H-terminated Ge(001)-(2×1) except at the reaction site, reaction P(SiH3)3(g) → P(SiH3)2* + SiH3* (dissociative adsorption) at the two atoms of one dimer (bare Ge and bare Ge), lateral cell area of 2.56 nm² by HSE06-D3(BJ)//r2SCAN+rVV10 (remark: r2SCAN+rVV10 missed its lab check on barriers) → E_a (relative to the adsorbed state) 0.61 eV, saddle-point energy relative to the separated reactants -1.10 eV, barrier for the reverse reaction 1.32 eV
SiO2(101) (α-cristobalite, 4.9 single silanols/nm²), reaction In-O-H* + Sn(NMe2)4 → In-O-Sn(NMe2)3* + HNMe2 (next cycle's ligand exchange; following O-H* + InMe3 → O-InMe2* + CH4 and then O-InMe2* + H2O → O-InMe(OH)* + CH4 and then O-InMe(OH)* + H2O → O-In(OH)2* + CH4; the grafted In is bonded to one O and one OH of the surface), lateral cell size 1.63 nm² by rev-vdW-DF2//r2SCAN+rVV10 (remark: r2SCAN+rVV10 missed its lab check on barriers; a barrierless path may exist; a higher saddle may lie on the way; a lower path may exist; the starting surface has a lower form) → forward barrier from the adsorbed state 0.52 eV, relative energy of the TS (separated reactants = 0) -1.50 eV, reverse barrier from the adsorbed products 0.56 eV, effective barrier with desorption included (largest climb from any state to a later one along the reaction path) 0.64 eV
β-Si3N4(0001) with 6.0 NH2 and 6.0 NH per nm², reaction N-SiH(NMe2)2* + NH2 → N-SiH(NMe2)(NMeCH2)* + NH3 (hydrogen abstraction by a radical; following N-H* + SiH(NMe2)3 → N-SiH(NMe2)2* + HNMe2; the grafted Si is bonded to one NH of the surface), 1.50 nm² cell by HSE06-D3(BJ)//r2SCAN+rVV10 with a CCSD(T) cluster correction (remark: not checked against measurements; a lower path may exist) → forward barrier from the adsorbed state 0.13 eV, relative energy of the TS (separated reactants = 0) 0.19 eV, reverse barrier from the adsorbed products 1.04 eV, effective barrier with desorption included (largest climb from any state to a later one along the reaction path) 0.19 eV
dimerized Si0.5Ge0.5(100)-2×1 with one H adsorbed at each end of every dimer, reaction Si-H* + InMe3 → Si-InMe2* + CH4 (ligand exchange on a hydrogen-ended surface), lateral cell area of 1.22 nm² by r2SCAN+rVV10 (remark: not checked against measurements; one random arrangement of the alloy) → E_a (relative to the adsorbed state) 1.03 eV, saddle-point energy relative to the separated reactants 0.50 eV, reverse barrier from the adsorbed products 1.93 eV, overall reaction barrier, maximum energy rise from any state to a subsequent state, including product desorption 1.03 eV